CuMgRhF6 [P42nm] by DFT-r2SCAN => rms vibrational amplitude of copper along a single axis at T = 0 K 0.048 angstrom, rms vibrational amplitude of magnesium along a single axis at T = 0 K 0.052 angstrom, rms vibrational amplitude of rhodium along a single axis at T = 0 K 0.034 angstrom, rms vibrational amplitude of fluorine along a single axis at T = 0 K 0.064 angstrom
rhombohedral Ba2NiO6Ru [R-3m, #166] by r2SCAN+U => rms vibrational amplitude of barium along a single axis at T = 0 K 0.038 angstrom, rms vibrational amplitude of nickel along a single axis at T = 0 K 0.039 angstrom, rms vibrational amplitude of ruthenium along a single axis at T = 0 K 0.031 angstrom, rms vibrational amplitude of oxygen along a single axis at T = 0 K 0.062 angstrom
orthorhombic CuHo2KSe4 [Cmcm, #63] by r2SCAN+rVV10 => rms vibrational amplitude of potassium along a single axis at T = 0 K 0.062 angstrom, rms vibrational amplitude of holmium along a single axis at T = 0 K 0.035 angstrom, rms vibrational amplitude of copper along a single axis at T = 0 K 0.051 angstrom, rms vibrational amplitude of selenium along a single axis at T = 0 K 0.043 angstrom
rhombohedral GaO8V3Zn2 [R-3, #148] by r2SCAN+U => rms vibrational amplitude of zinc along a single axis at T = 0 K 0.040 angstrom, rms vibrational amplitude of gallium along a single axis at T = 0 K 0.036 angstrom, rms vibrational amplitude of vanadium along a single axis at T = 0 K 0.037 angstrom, rms vibrational amplitude of oxygen along a single axis at T = 0 K 0.051 angstrom